First-principles data

r²SCAN gives a Zn atom (bonded to 4 O; 3.66 Å from the defect) at interstitial H (charge -1; as H on metal; nearest metals Zn at 1.6 Å, Ga at 1.7 Å, Zn at 3.0 Å, Zn at 3.2 Å and Ga at 3.3 Å) in amorphous InGaZnO4 (remark: not checked against measurements; a learned potential made the glass; usually not the lowest form at this charge; without the cell's charged background, about 0.2 eV higher per unit of positive charge; with the core hole its sign may differ) an initial-state Zn 1s core-level binding energy shift relative to the Zn average in the defect-free film of 0.07 eV and a defect-induced initial-state shift in the Zn 1s binding energy of the same atom of -0.02 eV.